Calculated properties

Calculations on orthorhombic Rb3PO4 (Pnma) with r²SCAN yield a root mean square displacement (RMSD) of O along the crystallographic a axis at 298 K of 0.135 Å, an O rms displacement from equilibrium along b, ⟨u_b²⟩^(1/2), at 298 K of 0.143 Å and a root-mean-square displacement of oxygen along the c axis at 298 K of 0.150 Å. Calculations on SrAg(SO4)2 (P-1) (at 300 K) with r²SCAN yield a median speed of heat-carrying phonons along the lowest-κ direction of 1.3 km s⁻¹ and a median phonon lifetime (heat-carrying modes, minimum-κ direction) of 2.7 ps. Calculations on Na2ZnSiO4 (Pc) with HSE yield an ε_∞ of 2.54, a refraction index of 1.59, a birefringence δ of 0.016, a normal-incidence reflectance below the band gap of 0.052 and an α_el of 8.06 Å³ per formula unit. With HSE06 + SOC, we obtain for electrons in the conduction band of tetragonal ordered Mg0.5Cd0.5S (P-4m2) a peak thermoelectric power factor per relaxation time at room temperature of 2.0 ×10¹⁰ W/(m K² s), a peak thermoelectric power factor per relaxation time at 600 K of 5.4 ×10¹⁰ W/(m K² s) and a peak thermoelectric power factor per relaxation time at 900 K of 9.7 ×10¹⁰ W/(m K² s).